Computed values

0.25 ML O(hcp)/Ru(0001) in the (2×2) phase, bis(ethylcyclopentadienyl)ruthenium adsorbed, in-plane cell area 1.01 nm², pressure of the gas 10 Pa | transition-state theory on rev-vdW-DF2//r²SCAN+rVV10 (remark: not checked against measurements; crowded by its periodic images) | log10 of the equilibrium fractional coverage by the intact molecule, ignoring reactions (250 °C) -2.8
low-density amorphous structure of InGaZnO₄ at 5.53 grams per cubic centimetre, O atom (neighbours Ga at 1.86 Å (which has 4 O), In at 2.20 Å (6 O), In at 2.22 Å (5 O), In at 2.29 Å (5 O)), pristine, quenched model 1 | HSE06 ΔSCF on r²SCAN geometries (remark: not checked against measurements; a learned potential made the glass) | core-level O 1s binding-energy shift (relative to its element's mean in the defect-free film) 0.44 eV